Simulation summary

BaW2O4 (I41/amd)
functional: DFT (r2SCAN)
enthalpy of formation: -1.62 eV atom⁻¹

TeO2 (P-421m)
functional: DFT-LDA
calculated band gap: 2.72 eV
expt.: TeO2 (P41212): optical gap = 3.5 eV

CoAgAl2 (Fm-3m)
functional: DFT (PBEsol)
DOS within ~0.2 eV of E_F: 0.568 states/eV per atom
average band velocity magnitude at E_F: 5.301 10⁵ m/s
G_Hill: 46.95 GPa
Young's modulus (Voigt–Reuss–Hill average): 127.4 GPa
elastic tensor component C11: 175.3 GPa
elastic tensor component C12: 134.8 GPa

BaRuF6 (R-3m)
functional: hybrid DFT (HSE06)
largest atomic spin magnetic moment: 1.678 μ_B

Mo4SiC2P (P-6m2)
functional: SCAN+rVV10
enthalpy of formation: -0.11 eV atom⁻¹

Sr2RhZn (P21/m)
functional: DFT (r2SCAN)
shortest interatomic distance involving Rh: 2.508 Å

Sc3GeN (Pm-3m)
functional: hybrid DFT (HSE06)
DOS within ~0.2 eV of E_F: 0.463 states/eV per atom
G_Hill: 89.69 GPa
Young's modulus (Voigt–Reuss–Hill average): 217.1 GPa
elastic tensor component C11: 260.6 GPa
elastic tensor component C12: 57.04 GPa
elastic tensor component C44: 82.41 GPa

Zr2MnIr2CuAl2 (Fmm2), +2.25% biaxial strain in the (100) plane, other dimensions held
functional: MS-PBEl
DOS within ~0.4 eV of E_F: 0.379 states/eV per atom

CsCoC4O4 (I-4), -1% biaxial strain in the (001) plane
functional: hybrid DFT (HSE06)
calculated band gap: 4.99 eV

La2AsBi (P4/mmm), on the lattice of Y2AsBi
functional: DFT (PBEsol)
elastic tensor component C33: 287.2 GPa
elastic tensor component C44: 15.89 GPa
ν_VRH: 0.332
isotropic aggregate V_P: 4.468 km/s
aggregate shear-wave velocity V_S: 2.240 km/s
θ_D from the mean sound velocity: 248.9 K

BeNa2SiTeSe3 (P1)
functional: DFT (PBEsol)
direction-averaged hole mass m_h (harmonic mean): 0.474 mₑ

MnNi5 (P-62m), -2.25% biaxial strain in the (0001) plane
functional: mBEEF
DOS within ~0.2 eV of E_F: 0.765 states/eV per atom
spin polarization near E_F: -60.65 %
largest atomic spin magnetic moment: 3.530 μ_B